Calculated properties

monoclinic Cs3S12Sc8 [P2/m]; r2SCAN+rVV10; B_0: 52 GPa
tetragonal NiPt3Zn4 [I4/mmm]; r2SCAN meta-GGA; B_0: 189 GPa
orthorhombic Ca3Cu12NiO16 [Fmm2]; r2SCAN meta-GGA; B_0: 161 GPa
Nd2NiO4 [I4/mmm]; r2SCAN+U; B_0: 170 GPa
monoclinic Al2As2TeZn [Cc]; r2SCAN meta-GGA; B_0: 65 GPa
orthorhombic CHfN4Sc3 [Cmmm]; r2SCAN meta-GGA; B_0: 151 GPa
hexagonal Ge2Mg4Te3 [P63/mmc]; r2SCAN+rVV10; B_0: 55 GPa
orthorhombic MoNiO9P2 [Pnma]; r2SCAN+U; B_0: 45 GPa
monoclinic S2SeTa [P21/m]; r2SCAN+D4; B_0: 54 GPa
monoclinic BiIr2Sb5 [C2/m]; r2SCAN+rVV10; B_0: 108 GPa
monoclinic GeO8Sn3 [P21/c]; r2SCAN meta-GGA; B_0: 216 GPa
orthorhombic Br3CdIn [Cmcm]; r2SCAN+rVV10; B_0: 27 GPa